Computed values

* Ag1 Pt1 Ti4 (space group No. 123): HSE06 (remark: without LO-TO splitting) ω_max(Γ) 337 cm⁻¹
* Ca1 O6 Sc2 Ti1 (space group No. 148), cell parameters taken from CaSc2HfO6: PBEsol (remark: without LO-TO splitting) ω_max(Γ) 592 cm⁻¹
* Ba2 Co1 Ga1 (space group No. 160), uniaxial strain ∥ [11-20]: +0.5%: PET-OMat-S (machine-learned potential) (remark: without LO-TO splitting) ω_max(Γ) 177 cm⁻¹
* Au1 La1 Se2 (space group No. 12): r²SCAN+D3(BJ) (remark: without LO-TO splitting) ω_max(Γ) 235 cm⁻¹
* CaMnF6 (space group R-3m), on the lattice of SrMnF6: PET-OMat-S (machine-learned potential) (remark: without LO-TO splitting) ω_max(Γ) 559 cm⁻¹
* rubidium selenide (space group No. 43): HSE06 (remark: without LO-TO splitting) ω_max(Γ) 112 cm⁻¹
* epsilon-Ti2N (space group P42/mnm), -3% biaxial strain in the (110) plane: PBEsol (remark: without LO-TO splitting) ω_max(Γ) 742 cm⁻¹
* Ca3 O4 V1 (space group No. 13): r2SCAN (remark: without LO-TO splitting) ω_max(Γ) 507 cm⁻¹